Simulation summary

When a surface Cu atom (bonded to 9 Cu, and to N of the adsorbate; 0.2 Å above the adsorbate-free surface's top heavy atom) beside intact adsorbed pyridine on adsorbate-free Cu(111) (coverage 1.14 per nm²) is calculated with RPBE ΔSCF on r2SCAN+rVV10 geometries (remark: its lab check passed, but had no case like this), the core-level Cu 2p3/2 binding energy (from the Fermi level, calibrated to one measured line) is 932.54 eV and the core-level Cu 2p3/2 binding-energy shift (relative to the substrate's own line) is -0.27 eV.